formula, case, functional, remark, result
amorphous In-Ga-Zn oxide (In:Ga:Zn = 2:1:1), nearest metal to an H on metal at an O vacancy holding one H (charge +1), HSE06 on r²SCAN geometries, such values missed their lab check; a learned potential made the glass, mean absolute ⁷¹Ga quadrupolar coupling constant C_Q over 7 sites where that atom is Ga 19.0 MHz; lower end of the range of unsigned ⁷¹Ga quadrupole couplings C_Q at 7 such gallium sites 6.3 MHz; magnitude of the strongest ⁷¹Ga NMR quadrupolar coupling C_Q among 7 such Ga sites 27.5 MHz; standard deviation (1σ) of the magnitude of the ⁷¹Ga quadrupolar coupling constant C_Q over 7 sites where that atom is Ga 7.1 MHz
amorphous In-Ga-Zn oxide (In:Ga:Zn = 1:3:6), nearest metal to an H on metal at an O vacancy holding one H (charge +1), LAK on r²SCAN geometries, such values missed their lab check; a learned potential made the glass; some sites include a lasting rearrangement of the glass, mean absolute ⁷¹Ga quadrupolar coupling constant C_Q over 8 sites where that atom is Ga 17.0 MHz; lower end of the range of unsigned ⁷¹Ga quadrupole couplings C_Q at 8 such gallium sites 7.7 MHz; magnitude of the strongest ⁷¹Ga NMR quadrupolar coupling C_Q among 8 such Ga sites 27.9 MHz; standard deviation (1σ) of the magnitude of the ⁷¹Ga quadrupolar coupling constant C_Q over 8 sites where that atom is Ga 7.9 MHz
a-InGaZnO4 model prepared by cooling at 3 K/ps, metal with a share of the trapped electrons at interstitial H (charge -1; with two electrons trapped on metals), HSE06 on r²SCAN geometries, such values missed their lab check; a learned potential made the glass; some sites may ionize in a larger cell; most sites include a lasting rearrangement of the glass; most sites are probably less stable than at charge +1, magnitude of the strongest ⁷¹Ga NMR quadrupolar coupling C_Q among 10 such Ga sites 29.2 MHz; standard deviation (1σ) of the magnitude of the ⁷¹Ga quadrupolar coupling constant C_Q over 10 sites where that atom is Ga 6.9 MHz